1. CuBe2GaTe4 (space group I-42m, tetragonal): r2SCAN+rVV10 mean on site force constant (Cu) 83 N/m, mean on site force constant (Be) 94 N/m, mean on site force constant (Ga) 141 N/m, mean on site force constant (Te) 142 N/m